First-principles data

At the GGA-PBEsol level, tetragonal HfTiZr2Ta4Ge4 (space group P4mm) (uniaxial strain ∥ [100]: +1%) shows a cell volume per atom of 17.8 Å³ per atom.